r2SCAN+rVV10 predicts that Ti-doped tetragonal ZrO2 (P42/nmc) with 6.25% of the cation sites substituted (epitaxially strained to the (111) plane of the polar phase at +2% biaxial strain, in its own lowest-energy orientation, single Zr30Ti2O64 SQS) (remark: the tetragonal cell is distorted, and is tetragonal only on average) has a density ρ of 5.884 g/cm^3 and an effective phonon frequency of the polar modes of 204 cm-1.
r2SCAN+rVV10 gives Yb-doped wurtzite AlN with Yb on 4.17% of cation sites (σ = 0, single SQS configuration, Al46Yb2N48) a density ρ of 3.687 g/cm^3, an effective frequency of polar phonons polarized perpendicular to c of 663 cm-1 and an effective polar-mode frequency along the c-axis of 602 cm-1.
r2SCAN+rVV10 predicts that polar orthorhombic (Pca21) ZrO2 with La on 6.25% of the cation sites and W on 3.12% of the cation sites (stress-free, one quasi-random Zr29La2WO64 cell) has a density ρ of 6.194 g/cm^3 and an effective phonon frequency of the polar modes of 287 cm-1.
r2SCAN+rVV10 gives wurtzite GaN with Er on 16.7% of the cation sites (stress-free, one quasi-random Ga40Er8N48 cell) a density ρ of 6.811 g/cm^3, an effective frequency of polar phonons polarized perpendicular to c of 524 cm-1 and an effective polar-mode frequency along the c-axis of 472 cm-1.
r2SCAN+rVV10 gives monoclinic (P21/c) Hf0.5Zr0.5O2 with Te on 12.5% of the cation sites (stress-free, one quasi-random Hf14Zr14Te4O64 cell) a density ρ of 7.761 g/cm^3 and an effective phonon frequency of the polar modes of 314 cm-1.
r2SCAN+rVV10 predicts that B4 Al0.67Sc0.33N with 2.08% cation deficiency and 2.08% nitrogen deficiency in the form of charge-compensating vacancies (σ = 0, single SQS configuration, Al31Sc16N47) has a density ρ of 3.318 g/cm^3, an effective frequency of polar phonons polarized perpendicular to c of 599 cm-1 and an effective polar-mode frequency along the c-axis of 463 cm-1.
rev-vdW-DF2 gives solid Zn2(C6H14NO)2(Et)2 (C6H14NO has SMILES CC([O-])CCN(C)C) (molecular solid, P-1, 2 f.u. per primitive cell) (remark: the volume may be wrong, to judge by measurements) a mass density of 1.411 g/cm^3 and a lowest optical phonon frequency at q = 0 of 41 cm-1.
r2SCAN+rVV10 predicts that monoclinic (P21/c) HfO2 with Fe on 6.25% of the cation sites and compensating vacancies on 1.56% of the O sites (stress-free, one quasi-random Hf30Fe2O63 cell) has a density ρ of 9.851 g/cm^3 and an effective phonon frequency of the polar modes of 342 cm-1.
rev-vdW-DF2 gives solid Mo(C15H22)(CO)3 (C15H22 has SMILES Cc1ccc2c(c1)C(C)(C)CCCC2C) (molecular crystal, space group P212121, 4 formula units per primitive cell, hypothetical packing copied from the Cr analogue) a mass density of 1.524 g/cm^3, a smallest lattice constant of 9.138 angstrom, a second-largest lattice constant of 10.371 angstrom and a length of the longest crystallographic axis of 17.582 angstrom.
r2SCAN+rVV10 predicts that tetragonal (P42/nmc) Hf0.5Zr0.5O2 with Be on 3.12% of the cation sites and compensating vacancies on 1.56% of the O sites (clamped to the polar phase's (111) plane at 0% biaxial strain, in its own lowest orientation, one quasi-random Zr16Hf15BeO63 cell) (remark: the tetragonal cell is distorted, and is tetragonal only on average) has a density ρ of 8.047 g/cm^3 and an effective phonon frequency of the polar modes of 170 cm-1.
r2SCAN+rVV10 predicts that tetragonal (P42/nmc) ZrO2 with S on 6.25% of the anion sites (σ = 0, Zr32O60S4 supercell) (remark: the tetragonal cell is distorted, and is tetragonal only on average) has a density ρ of 5.833 g/cm^3 and an effective phonon frequency of the polar modes of 252 cm-1.
r2SCAN+rVV10 gives orthorhombic Pca2_1 ZrO2 doped with Sn on 3.12% of the cation sites, with uncompensated vacancies on 3.12% of the O sites (σ = 0, single SQS configuration, Zr31SnO62) a density ρ of 6.017 g/cm^3 and an effective phonon frequency of the polar modes of 296 cm-1.
r2SCAN+rVV10 predicts that monoclinic ZrO2, space group P21/c (lattice-matched to the polar phase's (101) plane under -1% biaxial strain, in its own preferred orientation by energy) (remark: the monoclinic phase is strongly distorted) has a density ρ of 5.759 g/cm^3 and an effective phonon frequency of the polar modes of 242 cm-1.
r2SCAN+rVV10 gives Sc-doped wurtzite AlN with Sc on 8.33% of cation sites ((0001) epitaxial film, -1% biaxial strain, alloy modeled by one Al44Sc4N48 SQS) a density ρ of 3.354 g/cm^3, an effective frequency of polar phonons polarized perpendicular to c of 675 cm-1 and an effective polar-mode frequency along the c-axis of 604 cm-1.
PBEsol predicts that Si lattice sites left vacant at random in hexagonal Si2V (space group P6_222, #180) (9% of Si sites, equivalent to 5.8 per 100 total lattice sites) has a density ρ of 4.60 g/cm^3 and a volume dilatation referred to a perfect lattice of as many sites (uncertain by no less than 0.5 percentage points) of -1.3 %.
PBEsol gives W lattice sites left vacant at random in hexagonal CW (space group P-6m2, #187) (12% of W sites, equivalent to 5.9 per 100 total lattice sites) (remark: some light atoms bonded to each other) a density ρ of 14.2 g/cm^3 and a volume dilatation referred to a perfect lattice of as many sites (uncertain by no less than 0.5 percentage points) of -1.2 %.
r2SCAN+rVV10 predicts that monoclinic P21/c ZrO2 doped with 6.25% Ce on the cation sites (epitaxially strained to the (111) plane of the polar phase at -3% biaxial strain, in its own lowest-energy orientation, single Zr30Ce2O64 SQS) has a density ρ of 6.076 g/cm^3 and an effective phonon frequency of the polar modes of 340 cm-1.
r2SCAN+rVV10 predicts that monoclinic P21/c HfO2 doped with 6.25% Sn on the cation sites (epitaxially strained to the (001) plane of the polar phase at -2% biaxial strain, in its own lowest-energy orientation, single Hf30Sn2O64 SQS) has a density ρ of 10.307 g/cm^3 and an effective phonon frequency of the polar modes of 362 cm-1.
PBEsol predicts that randomly distributed substitutional Ge on Si sites in orthorhombic Si2Ti (space group Fddd, #70) (18% of Si sites, equivalent to 11.9 per 100 total lattice sites) has a density ρ of 4.70 g/cm^3 and a volume dilatation referred to a perfect lattice of as many sites (uncertain by no less than 0.5 percentage points) of 2.5 %.
r2SCAN+rVV10 gives HfO2:Ba (Pca2₁, 3.12% cation-site substitution, 1.56% of O sites vacant for charge balance) (σ = 0, single SQS configuration, Hf31BaO63) a density ρ of 10.369 g/cm^3 and an effective phonon frequency of the polar modes of 304 cm-1.
PBEsol gives W45B30N25 (amorphous) (prepared by the melt-quenching technique) (remark: some light atoms bonded to each other; a learned potential made the glass) a density (ρ) of 13.4 g/cm^3.
r2SCAN+rVV10 gives polar orthorhombic (Pca21) HfO2 with Y on 12.5% of the cation sites, Ce on 6.25% of the cation sites and compensating vacancies on 3.12% of the O sites (stress-free, one quasi-random Hf26Y4Ce2O62 cell) (remark: the polar phase is strongly distorted) a density ρ of 9.519 g/cm^3 and an effective phonon frequency of the polar modes of 267 cm-1.
r2SCAN+rVV10 predicts that tetragonal (P42/nmc) Hf0.5Zr0.5O2 with Mg on 3.12% of the cation sites and compensating vacancies on 1.56% of the O sites (clamped to the polar phase's (111) plane at -2% biaxial strain, in its own lowest orientation, one quasi-random Zr16Hf15MgO63 cell) (remark: the tetragonal cell is distorted, and is tetragonal only on average) has a density ρ of 8.046 g/cm^3 and an effective phonon frequency of the polar modes of 254 cm-1.
r2SCAN+rVV10 gives the wurtzite polymorph of Al0.75Sc0.25N with P substituting for 2.08 of every 100 anions (σ = 0, single SQS configuration, Al36Sc12PN47) a density ρ of 3.347 g/cm^3, an effective frequency of polar phonons polarized perpendicular to c of 619 cm-1 and an effective polar-mode frequency along the c-axis of 506 cm-1.